{"formula": "trigonal Ta3W2Mo", "sg": "P3m1", "xc": "DFT-r2SCAN", "lattice constant a [Å]": 4.579, "lattice constant c [Å]": 5.532, "density [g/cm³]": 16.64, "mean distance to the nearest neighbour [Å]": 2.745, "shortest distance between two atoms [Å]": 2.737}
{"formula": "Ag2CdSiS4", "sg": "Pmn21", "case": "Sb substituting for Si, 1 in 4", "xc": "DFT-r2SCAN", "lattice constant a [Å]": 7.736, "lattice constant b [Å]": 7.051, "lattice constant c [Å]": 6.710, "mean distance from the doped site to its 4 nearest neighbours [Å]": 2.496, "change in volume per atom [%]": 2.813}
{"formula": "K2PtCl6-type potassium hexachlorotitanate(IV)", "experiment": "a = 9.78 Å (cubic), density = 2.4 g/cm³ (298 K)", "xc": "DFT-HSE06", "lattice constant a [Å]": 9.961, "density [g/cm³]": 2.277, "mean distance to the nearest neighbour [Å]": 2.601, "shortest distance between two atoms [Å]": 2.337}
{"formula": "tetragonal Sr2Pd3AuGa4", "sg": "P-4m2", "case": "indium at the gallium position (site 1 of 3), 1-in-16 replacement", "xc": "DFT-r2SCAN", "lattice constant a [Å]": 4.497, "lattice constant c [Å]": 10.15, "mean distance from the doped site to its 4 nearest neighbours [Å]": 2.693, "change in volume per atom [%]": 0.972}
{"formula": "cubic PbSiO3 (lead(II) metasilicate)", "sg": "Pm-3m", "experiment": "PbSiO3 (phase not stated): density = 6.49 g/cm³ (298 K)", "xc": "DFT-r2SCAN", "lattice constant a [Å]": 3.712, "density [g/cm³]": 9.196, "mean distance to the nearest neighbour [Å]": 2.010, "mean distance from Si to its 6 nearest neighbours [Å]": 1.856}
{"formula": "tetragonal Sc2TiZn3", "sg": "P4/mmm", "xc": "DFT-r2SCAN", "lattice constant a [Å]": 3.253, "lattice constant c [Å]": 9.819, "density [g/cm³]": 5.335, "mean distance to the nearest neighbour [Å]": 2.796, "shortest distance between two atoms [Å]": 2.725}
{"formula": "Y3MnAl3Ge2", "sg": "P-62m", "xc": "DFT-PBEsol", "lattice constant a [Å]": 6.889, "lattice constant c [Å]": 4.170, "density [g/cm³]": 5.308, "mean distance to the nearest neighbour [Å]": 2.713, "mean distance from Ge to its 9 nearest neighbours [Å]": 2.871}
{"formula": "monoclinic Ga2AsSb", "sg": "C2/m", "xc": "DFT-r2SCAN", "remark": "doubtful: the k-mesh, or the interpolation on it, may be too coarse", "lattice constant a [Å]": 6.674, "lattice constant b [Å]": 3.814}